Simulation summary

With HSE06, we obtain for a near-interface V_Si in the pseudomorphic Si/Si$_{0.75}$Ge$_{0.25}$(001) heterostructure (7.4 Å into the Si from interface 1, at a site bonded to 4 Si) (remark: one site in one model; this method missed its lab check; includes rebonding) a vertical trap level above E$_V$ of Si$_{0.75}$Ge$_{0.25}$, charge state -1 → -2 of 1.04 eV, an energy gained by relaxing the defect in charge state -2 from the geometry of charge state -1 of 0.27 eV, a vertical trap level above E$_V$ of Si$_{0.75}$Ge$_{0.25}$, charge state -2 → -1 of 0.50 eV, an energy gained by relaxing the defect in charge state -1 from the geometry of charge state -2 of 0.27 eV and a ΔQ = (Σ m$_i$ ΔR_i²)^½ between charge states -1 and -2 of 6.2 amu^½ Å.

With HSE06, we obtain for a near-interfacial germanium vacancy in a SiO$_2$/Si$_{0.75}$Ge$_{0.25}$ heterostructure ((110) orientation, Si$_{0.75}$Ge$_{0.25}$ strained to match Si) (d$_{int}$ = 4.8 Å in Si$_{0.75}$Ge$_{0.25}$ (interface #1), 1NN shell: 1 Ge, 3 Si) (remark: one site in one model; the carrier is trapped on other atoms nearby; this method missed its lab check; includes rebonding) a vertical trap level above E$_V$ of Si$_{0.75}$Ge$_{0.25}$, charge state -1 → -2 of 0.86 eV, an energy gained by relaxing the defect in charge state -2 from the geometry of charge state -1 of 0.28 eV and a ΔQ = (Σ m$_i$ ΔR_i²)^½ between charge states -1 and -2 of 3.0 amu^½ Å.